tetragonal YHoN2 (P4/mmm, No. 123) by PBE (remark: doubtful: it includes the strain energy of another functional's geometry) -> enthalpy of mixing ΔH_mix from the Fm-3m end members HoN and YN 9.849 meV per atom